Calculations on Se substituting for O in ZrSiO4 [I41/amd] (1 in 32) with r2SCAN+D3(BJ)-ATM (remark: doubtful: the cell isn't fully relaxed) yield a calculated widest gap in the density of states around EF of 3.635 eV and a calculated gap between the highest occupied and lowest unoccupied levels of 3.635 eV. Experiment gives undoped ZrSiO4 (body-centred tetragonal, I41/amd) a band gap of 6.5 eV (approximate experimental value).